Crystal  Symmetry  Case  Method  Resistivity from phonons at 300 K (in the basal plane) [μΩ cm]  Resistivity from phonons at 300 K (along c) [μΩ cm]  Electron-phonon coupling constant λ  Electrons' mean free path at 300 K [nm]
palladium nickel germanide PdNiGe  P4/nmm  +0.5% [001] uniaxial strain  DFT-r2SCAN  11.73  12.42  0.124  25.24
ZrNbSiC  P6$_3$mc  in the unit cell of ZrNbAlC  DFT-r2SCAN  24.96  67.64  0.646  4.552
intermetallic Ti$_2$TaAl$_3$  P$\bar{3}$m1  -  DFT-r2SCAN  42.31  31.09  0.421  4.429
intermetallic Ag$_2$Cu  P6$_3$/mmc  in the unit cell of Pt$_2$Cu  DFT-PBEsol  1.985  2.048  0.140  40.68